Simulation summary

Heusler FeCo2Ge (Fm-3m), dilute P solute / DFT (r2SCAN) (remark: it replaces Ge) / enthalpy of solution at saturation: 0.69 eV / misfit volume ΔV: -1.9 Å³ per solute atom
ilmenite zinc metastannate, point defect V_O, at the chemical potential limit most favorable to the defect / r2SCAN with HSE06 band edges (remark: further charges may be stable) / midgap formation energy: -0.33 eV